* monoclinic Mg2CdBe2Te5 (P21, #4), P atom occupying a Te lattice site: r2SCAN+rVV10, against HSE06's band edges P acceptor level above the valence band maximum 0.54 eV, deepest defect energy level (above the VBM or below the CBM, whichever is closer) 0.54 eV